Cd2SSe (space group P3m1), (11-20) surface, film thickness 8.4 Å
functional: GGA-PBEsol
E_surf: 0.32 J m-2

cubic perovskite ZnRbF3, Al_Zn, 1 of 8 replaced
functional: PW91
remark: doubtful
total magnetization of the cell: 0.293 μ_B
largest local magnetic moment (spin contribution): 0.020 μ_B

Al2AsSb (space group P3m1)
functional: GGA-PBEsol
minimum optical phonon frequency ω_min at the Γ point (imaginary modes negative): 51.81 1/cm

MoP (space group P-6m2), (11-20) surface, 9.6 Å film
functional: PW91
work function Φ: 4.58 eV